First-principles data

Calculations on ferropseudobrookite (iron dititanate) (temperature: 300, mass of: Fe, mass: 88.9) with Boltzmann equation in the hybrid HSE06, with Fe's mass set to 88.9 (remark: without scattering by spins) yield a κph,b (300 K, HSE06 BTE, modified mass for one atomic species) of 5.93 W/mK and a HSE06 phonon thermal conductivity in the c direction at 300 K from the Boltzmann transport equation with the mass of one atomic species changed of 6.29 W/mK.

With r2SCAN+rVV10, we obtain for HgMg₂S₃ (space group Fdd2) a magnetization M of 0.00 μ_B/atom.

Calculations on 15R-ZnS (space group R3m) with r2SCAN's bands fitted to HSE06's (with spin-orbit coupling) yield a HSE06+SOC band gap of the bands used of 3.49 eV.

Calculations on HgSe₄Zn₃(100) (space group Pmn2₁) with r2SCAN+rVV10 yield a surface energy of 0.43 J m⁻².

Calculations on GaMg₇ (space group P4/mmm) with r2SCAN+rVV10, from the Fermi surface yield an average plasma frequency of 7.02 eV.

Calculations on tetragonal molybdenum monoboride with phonons alone in r2SCAN, at 300 K yield a r2SCAN electron mean free path at 300 K of 8.4 nm.

With a learned potential, harmonic, on a structure that the potential relaxed and DFT didn't, we obtain for Ca₄MnTe₅ (space group I4̄) a minimum optical mode frequency at Γ from a machine-learning force field (MLFF, imaginary modes negative) of 43 cm⁻¹, a highest zone-centre mode wavenumber from an ML force field neglecting LO/TO splitting of 199 cm⁻¹, a phonon ω_min over cell-doubling q (ML potential, < 0 if imaginary) of 23 cm⁻¹, an imaginary soft-mode frequency from an ML potential (most negative value, 0 if none) of 0 cm⁻¹, an upper limit of the phonon spectrum predicted by an ML potential of 223 cm⁻¹ and an average phonon frequency from a machine-learning interatomic potential of 124 cm⁻¹.

Calculations on ZnAs (space group Pbca) with DFT (r2SCAN) yield a highest principal lattice thermal conductivity (LTC) at 300 K from an r2SCAN phonon BTE calculation of 3.54 W/mK.